Calculated properties

RaNbO3 in No. 221, double counting: following, kelvin: 600, wavelength: 633; r2SCAN+DMFT at 600 K with no U on the anions, paramagnetic, from the conductivity under 0.5 eV; plasma energy of the conductivity under 0.5 eV by DMFT: 4.06 eV
Si11As4 in F-43m; r2SCANh; computed least direct gap: 1.29 eV; density: 3.23 g/cm³; energy above competing phases: 42 meV/atom
Sc2ZrO5 in No. 63; HSE06; computed least direct gap: 6.32 eV; computed band gap with spin-orbit coupling: 6.21 eV
corundum-type Mg4Ta2O9; r²SCAN; density: 6.20 g/cm³; energy above competing phases: -24 meV/atom; cohesive energy: 6.32 eV/atom
CuNb2BSe2 in P3m1, spin-orbit: if heavy; r2SCAN with the coupling to phonons; Sommerfeld coefficient γ in r2SCAN, with any correction for spin-orbit coupling: 2.89 mJ/(mol K²)
Y2NBrF in No. 164; r2SCAN+D4, for the best-conducting or the mean polarisation; photon energy at which transitions between bands give an ε2 of 1 for the best-conducting or the mean polarisation: 0.95 eV; energy of the lowest plasmon for the best-conducting or the mean polarisation: 2.10 eV
CoBe in No. 221, ISPIN = 1; r²SCAN; shear modulus: 131 GPa; Young's modulus: 327 GPa
Ba6ZrO8 in No. 225; HSE06; computed least direct gap: 4.00 eV; computed band gap with spin-orbit coupling: 3.92 eV
Eu2FeH6 in No. 225; r²SCAN; bulk modulus: 60 GPa
SrCaF in No. 129; r2SCAN, from the optical spectrum; plasma energy of the free electrons: 1.72 eV
CaGe3Te4 in R3m, (10-11) surface; r2SCAN+rVV10 (remark: may be polar); surface energy: 0.4 J/m²
Na4Al4Ge12Si7 in No. 217; r²SCAN; shear modulus: 37 GPa; Young's modulus: 93 GPa
CaMoO3 in No. 62; r2SCAN+U; bulk modulus: 178 GPa
Ca2HfO4 in No. 55, temperature: 300; HSE06; lattice thermal conductivity along c at 300 K by the Boltzmann equation in HSE06: 13.97 W/(m K)
Pt5SeS4 in No. 84, temperature: 300; r²SCAN; lattice thermal conductivity along c at 300 K by the Boltzmann equation in r2SCAN: 44.74 W/(m K)
stannous telluride in No. 62; r2SCAN+rVV10; density: 6.32 g/cm³; energy above competing phases: 14 meV/atom; cohesive energy: 3.22 eV/atom [measured: SnTe (Fm-3m): cohesive energy = 568 kJ/mol (heats of formation); SnTe (β, cubic, Fm-3m): density = 6.445 g/cm³]
BeAlAsTe in No. 31; r²SCAN; shear modulus: 43 GPa; Young's modulus: 107 GPa
Ba8Hf7TiO24 in No. 221; a learned potential, harmonic, on a structure that the potential relaxed and DFT didn't; lowest optical phonon at Γ (negative if imaginary) by a learned potential: -49 cm⁻¹; highest phonon at Γ without the LO shift by a learned potential: 845 cm⁻¹; lowest phonon among the waves that double the cell (negative if imaginary) by a learned potential: -48 cm⁻¹; most imaginary phonon (negative, or 0 if there is none) by a learned potential: -49 cm⁻¹; top of the phonon spectrum by a learned potential: 845 cm⁻¹
KCaAg8Au2 in No. 47; GGA-PBEsol; volume: 21 Å³ per atom
TiNb2C3 in I41/amd; r²SCAN; spread of the superconducting gap over the Fermi surface in r2SCAN, with any correction for spin-orbit coupling: 41 %; London penetration depth without defects in r2SCAN, with any correction for spin-orbit coupling: 44 nm; coherence length without defects in r2SCAN, with any correction for spin-orbit coupling: 81 nm; product of λ and the phonons' mean square energy in r2SCAN, with any correction for spin-orbit coupling: 1298 meV²; logarithmic mean energy of the phonons that couple: 33.2 meV
Ag2CdGeS4 in No. 121; r²SCAN; volume: 23 Å³ per atom
thallium bismuth ditelluride in No. 227; r²SCAN; electronic permittivity: 25.28
Sc7O2N5 in No. 12, wavelength: 633, thickness: 10; PBEsol, for the best-conducting or the mean polarisation; energy of the lowest plasmon for the best-conducting or the mean polarisation: 1.87 eV
Mg4Ti5N9 in No. 12; r²SCAN; density: 4.41 g/cm³; energy above competing phases: -3 meV/atom; cohesive energy: 5.69 eV/atom; states at Fermi level: 0.14 per eV per atom
Na2Cu2TiSe4 in No. 132; r2SCAN+rVV10; energy of formation: -1.0 eV per atom
RuB2 in Pmmn, spin-orbit: if heavy; anisotropic Eliashberg theory in r2SCAN; superconducting temperature by anisotropic Eliashberg theory in r2SCAN, with any correction for spin-orbit coupling: 1.1 K
α-zirconium, (0001)-oriented surface; r2SCAN+D4; surface energy: 1.8 J/m² [measured: Zr (α (hcp), P63/mmc): mean surface energy = 1.9 J/m²]
perovskite CaNbO3; r2SCAN+rVV10; net moment: 0.0 μB per atom
LiAlW2Si3N8 in No. 8; HSE06; computed least direct gap: 2.31 eV; computed band gap with spin-orbit coupling: 2.22 eV
Ge15Si3Se28S8 in No. 16; HSEsol; volume: 41 Å³ per atom
Mn2Ti3GeO12 in No. 65; r2SCAN+U; density: 4.84 g/cm³; energy above competing phases: 14 meV/atom
nickel disulphide in No. 164; r2SCAN+rVV10, quasi-harmonic to first order; mean linear thermal expansion at 300 K by r2SCAN with dispersion forces: 8.7 10⁻⁶/K; mean linear thermal expansion from 300 to 1000 K by r2SCAN: 8.6 10⁻⁶/K; mean Grüneisen parameter at 300 K by r2SCAN: 0.37; thermal pressure coefficient at 300 K by r2SCAN: 0.86 MPa/K